DFT results

We ran r²SCAN on beta-YF3-type YbF3 (remark: the magnetic order is undecided) and found that its magnetic moment is 0.25 μB/atom.

When CaMgBiI (space group P-3m1, #164) is calculated with r2SCAN+rVV10, the magnetic moment is 0.00 μB/atom.

When Tb3Pd4Ge4 (space group Immm) is calculated with GGA-PBE (remark: 4f moments left out), the magnetic moment is 0.00 μB/atom.

We ran r²SCAN on OsPdPt7Pb (space group I4/mmm) and found that its magnetic moment is 0.00 μB/atom.